Calculated properties

With r2SCAN meta-GGA, we obtain for gallium diffusing interstitially in 4H-SiC (P6$_3$mc, hexagonal) (path: the lowest for long-range travel within one plane, charge +3) (remark: a rival form or path lies close; not checked against measurements) a migration barrier at a hydrostatic volume change of -1.5% of 1.693 eV, a migration barrier at a hydrostatic volume change of +1.5% of 1.621 eV, a migration barrier at -2% biaxial strain in the (001) plane of 1.498 eV, a migration barrier at +2% biaxial strain in the (001) plane of 1.791 eV, a migration barrier at -1% strain under uniaxial stress along [100] in the most favourable orientation of 1.601 eV and a migration barrier at +1% strain under uniaxial stress along [100] in the most favourable orientation of 1.659 eV.
Calculations on iron diffusing interstitially in HfO$_2$ (Pca2$_1$, orthorhombic) (path: the lowest for long-range travel along one line, charge +3) with r2SCAN meta-GGA (remark: a change of spin could lower the barrier; a rival form or path lies close; the supercell may bias an open shell's anisotropy; not checked against measurements) yield a migration barrier at a hydrostatic volume change of -1.5% of 3.059 eV, a migration barrier at a hydrostatic volume change of +1.5% of 3.173 eV, a migration barrier at -2% biaxial strain in the (001) plane of 2.948 eV, a migration barrier at +2% biaxial strain in the (001) plane of 3.298 eV, a migration barrier at -1% strain under uniaxial stress along [100] of 3.051 eV and a migration barrier at +1% strain under uniaxial stress along [100] of 3.190 eV.